Simulation summary

Compound & Space group & Method & Result \\
\hline
Rb$_{2}$PbI$_{2}$F$_{2}$ & I4/mmm, no. 139 & r2SCAN+rVV10 & electron DOS effective mass 1.3 m0; conduction-band effective DOS at 300 K 3.5e+19 cm⁻³; CB1–CB2 separation 0.00 eV; effective mass of holes 1.9 m0; hole DOS effective mass 3.0 m0; valence-band effective DOS at 300 K 1.3e+20 cm⁻³ \\
C$_{16}$H$_{17}$NO$_{5}$S & P-1, no. 2 & r2SCAN+rVV10 & electron DOS effective mass 13 m0; conduction-band effective DOS at 300 K 1.2e+21 cm⁻³; CB1–CB2 separation 0.11 eV; effective mass of holes 11 m0; hole DOS effective mass 7.3 m0; valence-band effective DOS at 300 K 4.9e+20 cm⁻³ \\
vanadyl arsenate & Pnma, no. 62 & r2SCAN & electron DOS effective mass 6.5 m0; conduction-band effective DOS at 300 K 4.2e+20 cm⁻³; CB1–CB2 separation 0.00 eV; effective mass of holes 3.8 m0; hole DOS effective mass 7.4 m0; valence-band effective DOS at 300 K 5e+20 cm⁻³ \\
SrNi$_{2}$F$_{6}$ & P-31m, no. 162 & r2SCAN+U & electron DOS effective mass 10 m0; conduction-band effective DOS at 300 K 8.3e+20 cm⁻³; energy difference from the first conduction band to the next with the same spin 0.02 eV; ΔE from CBM to opposite-spin CBM 0.35 eV; effective mass of holes 16 m0; hole DOS effective mass 13 m0 \\
Sr$_{2}$Cu$_{2}$S$_{3}$ & C2/m, no. 12 & r2SCAN & electron DOS effective mass 0.81 m0; conduction-band effective DOS at 300 K 1.8e+19 cm⁻³; CB1–CB2 separation 1.51 eV; effective mass of holes 1.1 m0; hole DOS effective mass 1.7 m0; valence-band effective DOS at 300 K 5.5e+19 cm⁻³ \\
Gd$_{3}$YFe$_{4}$O$_{12}$ & Pm, no. 6 & r2SCAN+U & electron DOS effective mass 3.8 m0; conduction-band effective DOS at 300 K 1.8e+20 cm⁻³; energy difference from the first conduction band to the next with the same spin 0.01 eV; ΔE from CBM to opposite-spin CBM 0.01 eV; effective mass of holes 2.4 m0; hole DOS effective mass 2.7 m0 \\
Ca$_{2}$InGaTe$_{5}$ & Cmc2$_{1}$, no. 36 & r2SCAN+rVV10 & electron DOS effective mass 2.0 m0; conduction-band effective DOS at 300 K 7.1e+19 cm⁻³; CB1–CB2 separation 0.14 eV; effective mass of holes 0.96 m0; hole DOS effective mass 2.5 m0; valence-band effective DOS at 300 K 9.8e+19 cm⁻³ \\
NaHS$_{4}$ & P-1, no. 2 & r2SCAN+rVV10 & electron DOS effective mass 5.3 m0; conduction-band effective DOS at 300 K 3e+20 cm⁻³; CB1–CB2 separation 0.90 eV; effective mass of holes 1.7 m0; hole DOS effective mass 2.0 m0; valence-band effective DOS at 300 K 6.8e+19 cm⁻³ \\
FeVF6 & R-3 & r2SCAN+U & electron DOS effective mass 2.0 m0; conduction-band effective DOS at 300 K 7.1e+19 cm⁻³; energy difference from the first conduction band to the next with the same spin 0.24 eV; ΔE from CBM to opposite-spin CBM 1.89 eV; effective mass of holes 7.7 m0; hole DOS effective mass 16 m0 \\
Na$_{4}$AlCr$_{3}$O$_{8}$ & R-3m, no. 166 & r2SCAN+U & electron DOS effective mass 2.0 m0; conduction-band effective DOS at 300 K 7.3e+19 cm⁻³; energy difference from the first conduction band to the next with the same spin 0.09 eV; effective mass of holes 5.1 m0; hole DOS effective mass 6.5 m0; valence-band effective DOS at 300 K 4.2e+20 cm⁻³ \\
C$_{16}$H$_{20}$N$_{2}$ & P2$_{1}$/c, no. 14 & r2SCAN+rVV10 & electron DOS effective mass 5.5 m0; conduction-band effective DOS at 300 K 3.3e+20 cm⁻³; CB1–CB2 separation 0.00 eV; effective mass of holes 3.4 m0; hole DOS effective mass 4.1 m0; valence-band effective DOS at 300 K 2.1e+20 cm⁻³ \\
Ca$_{2}$RhF$_{8}$ & C2/m, no. 12 & r2SCAN & electron DOS effective mass 7.4 m0; conduction-band effective DOS at 300 K 5e+20 cm⁻³; energy difference from the first conduction band to the next with the same spin 2.14 eV; ΔE from CBM to opposite-spin CBM 1.90 eV; effective mass of holes 20 m0; hole DOS effective mass 14 m0 \\
sulfur trioxide & P2$_{1}$/c, no. 14 & r2SCAN+rVV10 & electron DOS effective mass 0.80 m0; conduction-band effective DOS at 300 K 1.8e+19 cm⁻³; CB1–CB2 separation 0.70 eV; effective mass of holes 4.9 m0; hole DOS effective mass 4.7 m0; valence-band effective DOS at 300 K 2.6e+20 cm⁻³ \\
Ca3Si2O7 & P21/c & r2SCAN & electron DOS effective mass 0.54 m0; conduction-band effective DOS at 300 K 1e+19 cm⁻³; CB1–CB2 separation 0.96 eV; effective mass of holes 3.6 m0; hole DOS effective mass 3.8 m0; valence-band effective DOS at 300 K 1.8e+20 cm⁻³ \\
Tl$_{2}$Pb$_{2}$O$_{3}$ & C2/c, no. 15 & r2SCAN & electron DOS effective mass 0.54 m0; conduction-band effective DOS at 300 K 9.8e+18 cm⁻³; CB1–CB2 separation 0.45 eV; effective mass of holes 1.6 m0; hole DOS effective mass 1.6 m0; valence-band effective DOS at 300 K 5.3e+19 cm⁻³ \\
K$_{2}$Ce(PO$_{4}$)$_{2}$ & P2$_{1}$/c, no. 14 & r2SCAN & electron DOS effective mass 44 m0; conduction-band effective DOS at 300 K 7.3e+21 cm⁻³; CB1–CB2 separation 0.00 eV; effective mass of holes 17 m0; hole DOS effective mass 17 m0; valence-band effective DOS at 300 K 1.7e+21 cm⁻³ \\
BaMg$_{2}$Zr$_{2}$O$_{7}$ & I4/mmm, no. 139 & r2SCAN & electron DOS effective mass 1.0 m0; conduction-band effective DOS at 300 K 2.6e+19 cm⁻³; CB1–CB2 separation 0.02 eV; effective mass of holes 1.8 m0; hole DOS effective mass 4.2 m0; valence-band effective DOS at 300 K 2.1e+20 cm⁻³ \\
HgSn2Br6 & C2/m & r2SCAN+rVV10 & electron DOS effective mass 1.3 m0; conduction-band effective DOS at 300 K 3.8e+19 cm⁻³; CB1–CB2 separation 1.02 eV; effective mass of holes 1.1 m0; hole DOS effective mass 1.1 m0; valence-band effective DOS at 300 K 2.9e+19 cm⁻³ \\
Na2CaPbCl6 & R3 & r2SCAN+rVV10 & electron DOS effective mass 1.5 m0; conduction-band effective DOS at 300 K 4.5e+19 cm⁻³; CB1–CB2 separation 0.51 eV; effective mass of holes 6.2 m0; hole DOS effective mass 9.7 m0; valence-band effective DOS at 300 K 7.5e+20 cm⁻³ \\
Li$_{3}$UN$_{3}$ & Pm-3m, no. 221 & r2SCAN & electron DOS effective mass 0.69 m0; conduction-band effective DOS at 300 K 1.4e+19 cm⁻³; CB1–CB2 separation 1.25 eV; effective mass of holes 0.48 m0; hole DOS effective mass 2.9 m0; valence-band effective DOS at 300 K 1.2e+20 cm⁻³ \\
TiVO$_{4}$ & P1, no. 1 & r2SCAN+U & electron DOS effective mass 3.4 m0; conduction-band effective DOS at 300 K 1.6e+20 cm⁻³; energy difference from the first conduction band to the next with the same spin 0.46 eV; ΔE from CBM to opposite-spin CBM 0.48 eV; effective mass of holes 7.7 m0; hole DOS effective mass 5.5 m0 \\
CaLaCuTeSe$_{2}$ & Cmcm, no. 63 & r2SCAN+rVV10 & electron DOS effective mass 1.1 m0; conduction-band effective DOS at 300 K 3.1e+19 cm⁻³; CB1–CB2 separation 0.19 eV; effective mass of holes 0.69 m0; hole DOS effective mass 1.5 m0; valence-band effective DOS at 300 K 4.6e+19 cm⁻³ \\
Sr$_{2}$CuO$_{2}$Br$_{2}$ & I4/mmm, no. 139 & r2SCAN+rVV10 & electron DOS effective mass 2.3 m0; conduction-band effective DOS at 300 K 9e+19 cm⁻³; energy difference from the first conduction band to the next with the same spin 3.80 eV; effective mass of holes 0.59 m0; hole DOS effective mass 2.3 m0; valence-band effective DOS at 300 K 8.8e+19 cm⁻³ \\
YMgCuP$_{2}$ & P3m1, no. 156 & r2SCAN & electron DOS effective mass 1.3 m0; conduction-band effective DOS at 300 K 3.8e+19 cm⁻³; CB1–CB2 separation 1.72 eV; effective mass of holes 0.33 m0; hole DOS effective mass 0.65 m0; valence-band effective DOS at 300 K 1.3e+19 cm⁻³ \\
Na$_{2}$AuH$_{5}$ & I4mm, no. 107 & r2SCAN & electron DOS effective mass 0.74 m0; conduction-band effective DOS at 300 K 1.6e+19 cm⁻³; CB1–CB2 separation 3.51 eV; effective mass of holes 0.70 m0; hole DOS effective mass 0.80 m0; valence-band effective DOS at 300 K 1.8e+19 cm⁻³ \\
Sr2SnSe3 & C2/c & r2SCAN+rVV10 & electron DOS effective mass 1.1 m0; conduction-band effective DOS at 300 K 2.9e+19 cm⁻³; CB1–CB2 separation 0.09 eV; effective mass of holes 0.55 m0; hole DOS effective mass 3.5 m0; valence-band effective DOS at 300 K 1.7e+20 cm⁻³ \\
Mn$_{3}$Cr$_{3}$O$_{8}$ & C2/m, no. 12 & r2SCAN+U & electron DOS effective mass 2.1 m0; conduction-band effective DOS at 300 K 7.7e+19 cm⁻³; energy difference from the first conduction band to the next with the same spin 1.46 eV; ΔE from CBM to opposite-spin CBM 1.31 eV; effective mass of holes 2.2 m0; hole DOS effective mass 2.5 m0 \\
6H-perovskite Ba$_{3}$CaSb$_{2}$O$_{9}$ & - & r2SCAN & electron DOS effective mass 0.46 m0; conduction-band effective DOS at 300 K 7.9e+18 cm⁻³; CB1–CB2 separation 0.59 eV; effective mass of holes 6.9 m0; hole DOS effective mass 6.5 m0; valence-band effective DOS at 300 K 4.2e+20 cm⁻³ \\
CsSrScF$_{6}$ & Imma, no. 74 & r2SCAN & electron DOS effective mass 2.5 m0; conduction-band effective DOS at 300 K 1e+20 cm⁻³; CB1–CB2 separation 0.00 eV; effective mass of holes 7.5 m0; hole DOS effective mass 14 m0; valence-band effective DOS at 300 K 1.3e+21 cm⁻³ \\
BaReCl$_{6}$ & R-3, no. 148 & r2SCAN+rVV10 & electron DOS effective mass 4.8 m0; conduction-band effective DOS at 300 K 2.6e+20 cm⁻³; energy difference from the first conduction band to the next with the same spin 0.00 eV; effective mass of holes 4.4 m0; hole DOS effective mass 4.4 m0; valence-band effective DOS at 300 K 2.3e+20 cm⁻³ \\
BaYAgF6 & P-31c & r2SCAN & electron DOS effective mass 0.64 m0; conduction-band effective DOS at 300 K 1.3e+19 cm⁻³; CB1–CB2 separation 0.77 eV; hole DOS effective mass 43 m0; valence-band effective DOS at 300 K 7.1e+21 cm⁻³; valence-band separation E$_{v1}$ − E$_{v2}$ 0.00 eV \\
Ca$_{4}$GeBr$_{4}$ & C2/m, no. 12 & r2SCAN+rVV10 & electron DOS effective mass 0.72 m0; conduction-band effective DOS at 300 K 1.5e+19 cm⁻³; CB1–CB2 separation 0.65 eV; effective mass of holes 0.75 m0; hole DOS effective mass 2.0 m0; valence-band effective DOS at 300 K 6.9e+19 cm⁻³ \\